Calculated properties

Calculations on rhombohedral BiSbTe₃ (space group R3m) with PBE+D3(BJ) yield an a of 4.332 Å, a unit-cell parameter c of 29.96 Å, a mass density of 7.301 g/cm³, a mean nearest-neighbor separation of 3.064 Å and an average layer spacing d_avg of 9.988 Å.